Formula & Space group & Method & Result \\
\hline
AcCmO$_3$ & P3m1, no. 156 & r²SCAN & largest atomic magnetic moment 6.26 Bohr magnetons; μ$_{0M}$ 0.00 T; magnetic energy difference ΔE = E$_{other}$ − E$_{FM}$ (lowest-energy other order) -8 meV per magnetic atom \\
Bi$_3$InO$_5$Te & Pc, no. 7 & r2SCAN+rVV10 & net magnetization 0.0 μB per atom \\